{"compound": "rubidium potassium barium phosphide RbKBa2P2", "space_group": "P-4m2", "method": "GGA-PBEsol", "mean atomic volume [A^3/atom]": 36.6}
{"compound": "Y3Ni4Pb4", "space_group": "Immm", "method": "MACE-MPA-0 (machine-learned potential)", "mean atomic volume [A^3/atom]": 21.2}